DFT results

Formula & Theory & Remark & Energy relative to the P3m1 structure [meV/atom] \\
\hline
3C-SiC & MACE-MPA-0 (machine-learned potential) & doubtful: it includes the strain energy of another functional's geometry & -787.3 \\